## tin arsenide SnAs3 [R-3m]
r2SCAN meta-GGA results
remark: metallic, and in good metals electrons carry most of the heat
bulk over shear modulus: 1.77
longitudinal sound speed: 3.61 km/s
transverse sound speed: 2.05 km/s
mean sound speed: 2.28 km/s
Debye temperature: 234 K
minimum lattice thermal conductivity: 0.51 W/(m K)

## LaNbO6Te [P-1]
r2SCAN meta-GGA results
bulk over shear modulus: 2.17
longitudinal sound speed: 5.07 km/s
transverse sound speed: 2.71 km/s
mean sound speed: 3.03 km/s
Debye temperature: 369 K
minimum lattice thermal conductivity: 0.98 W/(m K)

## Ca8Mg2Al intermetallic [Imm2]
r2SCAN meta-GGA results
unscreened plasma energy of free electrons: 2.40 eV
least unscreened plasma energy over polarisations: 2.15 eV
lowest plasmon: 9.38 eV
plasmonic quality −ε1/ε2 at 633 nm: 1.0
sunlight absorbed by an opaque piece: 32 %
daylight through a 10 nm film: 47 %

## K2TlPbBr6 [P21/c]
r2SCAN+rVV10 results
nearest neighbours (Pb–Br): 2.96 Å
nearest neighbours (Tl–Br): 2.96 Å
nearest neighbours (K–Br): 3.27 Å

## C8H9NO5S [P-1]
r2SCAN+SOC results
valence spin splitting: 0.00 meV
valence spin splitting coefficient α: 0.00 eV Å
conduction spin splitting: 0.00 meV
conduction spin splitting coefficient α: 0.00 eV Å

## BaSrTi2OSe2F2 [I4mm]
r2SCAN meta-GGA results
states at the Fermi level per eV per atom of its element (Ba 5d): 0.046
states at the Fermi level per eV per atom of its element (Sr 4d): 0.026
states at the Fermi level per eV per atom of its element (Ti 3d): 0.72
states at the Fermi level per eV per atom of its element (O 2p): 0.072
states at the Fermi level per eV per atom of its element (Se 4p): 0.014
states at the Fermi level per eV per atom of its element (F 2p): 0.002

## RaHfS3 [Pm-3m]
r2SCAN+rVV10 shifted to the HSE06 gap results
refractive index at long wavelengths: 2.73
electronic permittivity: 7.48
refractive index at 589 nm: 3.26
onset of direct absorption at 1 per μm: 1.89 eV
calculated onset above band gap: 0.36 eV
onset of direct absorption at 10 per μm: 2.35 eV

## MnHfSe3 [Ama2]
r2SCAN+rVV10 results
nearest neighbours (Hf–Se): 2.50 Å
nearest neighbours (Mn–Se): 2.54 Å